[r2SCAN+rVV10] Cs₂InIrTe₂Se₂ (#166), elements: metals: lowest E_f (antisite pair) = 2.58 eV
[r2SCAN+rVV10] NaTaTe₂ (#11): lowest E_f (antisite pair) = 3.43 eV
[r2SCAN] Cu₃AsSeS₃ (#8): lowest E_f (antisite pair) = 1.25 eV
[r2SCAN] LaAgOTe (#129), elements: metals (remark: another defect is cheaper): lowest E_f (antisite pair) = 4.17 eV